## hydroxylated monoclinic HfO2(-111), with 2.3 terminal OH and 2.3 bridging OH per nm², surface O atom (bonded to 3 Hf, and to Ge of the adsorbate; 1.3 Å below the adsorbate-free surface's top heavy atom) beside reacted GeCl4 (split into Cl3Ge (on Hf and O) and Cl (on Hf)), coverage 0.76 per nm²
r²SCAN+rVV10 results
remark: other products may be lower
minimum O–Hf bond length: 2.14 Å
maximum bond distance r_max(O–Hf): 2.48 Å
substrate–adsorbate bond distance d(O–Ge): 2.03 Å